Within DFT-r2SCAN, TiV2Co9 in P4/mmm is found to have an interband ε2 (3 eV) of 32 and an interband ε2 (5 eV) of 6.4.
TlSe2F9 in P-1 was studied in r2SCAN+rVV10, where its electrons per atom (filled shells, Tl 6s) equals 1.9, its band centre from the valence band top (filled shells, Tl 6s) equals -1.28 eV, its electrons per atom (filled shells, Tl 6p) equals 0.4, its band centre from the valence band top (filled shells, Tl 6p) equals -3.34 eV, its electrons per atom (filled shells, Se 4p) equals 1.7 and its band centre from the valence band top (filled shells, Se 4p) equals -5.79 eV.
Within DFT-r2SCAN, Cu5ZnIn2 in P4/mmm is found to have a shear modulus of 25.0 GPa, a Young's modulus of 70.3 GPa, a Poisson ratio of 0.40, a density of 8.99 g/cm³, a hydrostatic bulk modulus of 122 GPa and a universal anisotropy index of 17.
Rb2In3 in I4/mmm was studied in DFT-r2SCAN, where its electron density of states mass equals 0.72 m_e, its effective density of conduction states at 300 K equals 1.5e+19 per cm³, its distance to the next conduction band equals 0.38 eV, its hole mass equals 1.1 m_e, its hole density of states mass equals 2.2 m_e and its effective density of valence states at 300 K equals 8.4e+19 per cm³.
Within DFT-r2SCAN, SrGeSeO6 in P312 is found to have an energy above hull of 112 meV/atom, a cohesive energy of 4.54 eV/atom and a density of 4.91 g/cm³.
PuMo2Si2C in P4/mmm was studied in DFT-r2SCAN, where its field gradient Vzz (Mo) equals 16.4 ×10²¹ V/m², its field gradient's asymmetry (Mo) equals 0.67, its quadrupole coupling size (Mo) equals 8.71 MHz, its highest NQR line (Mo) equals 2.44 MHz, its field gradient Vzz (Si) equals 1.22 ×10²¹ V/m² and its field gradient's asymmetry (Si) equals 0.00.
TlVW2O8 in P-3m1 was studied in r2SCAN+U, where its mean Bader basin volume (Tl) equals 28.4 Å³, its mean Bader basin volume (V) equals 7.8 Å³, its mean Bader basin volume (W) equals 12.0 Å³ and its mean Bader basin volume (O) equals 17.6 Å³.
Within DFT-r2SCAN, MnRhPtGa in Pmmm is found to have a sizes of spin moments (with spin-orbit coupling, Mn) of 3.99 μB.
Within r2SCAN+U, Rb4K2Fe2O5 in C2/m is found to have a volume of 21 Å³ per atom.
Within DFT-r2SCAN, TlBa2BiO6 in C2/m is found to have a volume of 16 Å³ per atom.
C8H9BF5NS in P-1 was studied in r2SCAN+rVV10, where its energy above hull equals 458 meV/atom, its cohesive energy equals 4.54 eV/atom and its density equals 1.74 g/cm³.
Within DFT-r2SCAN, Hf3CoB7 in Cmcm is found to have a mean interband ε2 from 800 to 2500 nm of 33.